Computed values

formula  space group  system  method  remark  result
Y2ZrN3  I4/mmm  -  r2SCAN+D3(BJ)-ATM  -  N(E) within ~0.4 eV of EF 0.183 states/eV per atom
Ni7Sn8  P2/m  neutral missing Ni atom (site 1 of 5), 30-atom cell  LDA  -  N(E) within ~0.4 eV of EF 0.454 states/eV per atom
Ba2Au3Si  Pmm2  -  PBEsol  -  N(E) within ~0.4 eV of EF 0.558 states/eV per atom
ZrCuSn  P-6m2  -  HSE06  -  N(E) within ~0.4 eV of EF 0.315 states/eV per atom
NiAs-type AuSn  -  Ni dopant on an Au site, 1 in 16  HSEsol  doubtful  N(E) within ~0.4 eV of EF 0.262 states/eV per atom
Zr6Pb2O  P4/mnc  neutral missing Pb atom, 36-atom cell  BEEF-vdW  -  N(E) within ~0.4 eV of EF 0.865 states/eV per atom
L12 CrNi3  Pm-3m  -  LDA (VWN)  -  N(E) within ~0.4 eV of EF 1.250 states/eV per atom; spin polarisation of the electronic states near the Fermi level 66.11 %; largest atomic spin magnetic moment 1.914 μ_B
RuCoAl2  Cmmm  -  AM05  -  N(E) within ~0.4 eV of EF 0.631 states/eV per atom